First-principles data

With G0W0 with spin-orbit coupling, we obtain for CdZn2BeTe4 (I-42m) a calculated band-gap energy of 2.58 eV.
With DFT-r2SCAN, we obtain for Hf₂TaC₂Te (P6₃/mmc) a calculated band-gap energy of 0.00 eV.
Calculations on GdCu₁₆Cd₈Sn₇Te₂₃S₈I (P1) with DFT-HSE06 yield a calculated band-gap energy of 0.65 eV.
Calculations on Ag2CuPO4 (P1) with DD-r2SCANH with spin-orbit coupling yield a calculated band-gap energy of 2.18 eV.
Calculations on Si₅O₄N₄ (Pmc2₁) with DFT-HSE06 yield a calculated band-gap energy of 6.53 eV.
With DFT-HSE06, we obtain for CaMgAsI (P-3m1) a calculated band-gap energy of 2.52 eV.
With HSE06+D3, we obtain for MgAl₂Te₄ (R3̄m) a calculated band-gap energy of 1.35 eV.
Calculations on Cs₃BS₃ (R3̄c) with r2SCAN0 yield a calculated band-gap energy of 4.03 eV.
Calculations on Mn₅Fe₂ (C2/m) with DFT-r2SCAN yield a calculated band-gap energy of 0.00 eV.
With DFT-HSE06, we obtain for AgBi₄ReO₁₀ (P1̄) a calculated band-gap energy of 2.12 eV.
With DFT-r2SCAN, we obtain for ZrSn₃O₈ (P2/m) a calculated band-gap energy of 2.34 eV.
Calculations on SrY₂Ga₂O₇ (I4/mmm) (start: r²SCAN) with GW (G0W0 from r2SCAN) yield a calculated band-gap energy of 3.72 eV.